Simulation summary

When a neutral Bi-on-Pt antisite defect (Bi_Pt) in Pt2SnBi (P-6m2) (32-atom simulation cell, with respect to the elemental phases) is calculated with r2SCAN+D3(BJ), the defect formation energy is 2.88 eV.

When a neutral Ta-on-Hf antisite defect (Ta_Hf) (site 1 of 2) in Hf4TaC5 (R-3m) (30-atom simulation cell, with respect to the elemental phases) is calculated with PET-MAD-S 1.6 (machine-learned potential), the defect formation energy is 0.51 eV.

When a neutral Lu-on-Ra antisite defect (Lu_Ra) in Ra2LuMoO6 (Fm-3m) (40-atom simulation cell, with respect to the elemental phases) is calculated with r2SCAN+SOC, the defect formation energy is 2.18 eV.

We ran GGA-PBEsol on a neutral Ni-on-Ti antisite defect (Ni_Ti) (9-fold site) in HfTi2Ni2Si3 (Pm) (32-atom simulation cell, with respect to the elemental phases) and found that its defect formation energy is 0.81 eV.

We ran GGA-PBEsol on a neutral interstitial C atom (C_i) in Mg2BiO4 (I41/amd) (28-atom simulation cell, with respect to the elemental phases) and found that its defect formation energy is 0.06 eV.

When a neutral Pd vacancy in RuPdAs (F-43m) (48-atom cell, from the pure elements) is calculated with MS0 (remark: doubtful: it includes the strain energy of another functional's geometry), the defect formation energy is 1.76 eV.

When a neutral Bi vacancy (V_Bi) in Bi2Pd (Pa-3) (bismuth-rich, 24 atoms/cell) is calculated with r²SCAN, the defect formation energy is 1.53 eV.

We ran N12 on a neutral Y vacancy (V_Y) in YSc4AlN6 (Pmm2) (48-atom simulation cell, with respect to the elemental phases) (remark: doubtful: it includes the strain energy of another functional's geometry) and found that its defect formation energy is 8.15 eV.